InTi15O32 in P-4m2 | r2SCANh | ΔHf -3.20 eV per atom
Pd3P in Pnma | DFT (r2SCAN) | ΔHf -0.51 eV per atom
Cu16MgCd7Sn8S32 in I-42m | r2SCANh | ΔHf -0.59 eV per atom
ThRhGa in P-62m, #189 | DFT (r2SCAN) | ΔHf -0.95 eV per atom
Mn2TeO6 in P4_2/mnm, #136 | r2SCAN+rVV10 | ΔHf -1.72 eV per atom
KYMnWO6 in P2_1, #4 | DFT (r2SCAN) | ΔHf -2.69 eV per atom
LaGd15Cu16O48 in R32, #155 | hybrid DFT (HSE06) | ΔHf -1.94 eV per atom
Y2Mn5Co12 in R-3m | DFT (r2SCAN) | ΔHf -0.05 eV per atom
Ca8Zn7SnO16 in Cm, #8 | r2SCANh | ΔHf -2.32 eV per atom
MgCd5 in P-62m | DFT (r2SCAN) | ΔHf -0.03 eV per atom
KBa7W8O32 in P1, #1 | B3LYP | ΔHf -2.79 eV per atom
orthorhombic neodymium sesquisulfide | DFT (r2SCAN) | ΔHf -2.40 eV per atom [observed: formation enthalpy -2.469 eV/atom (orthorhombic, 298 K)]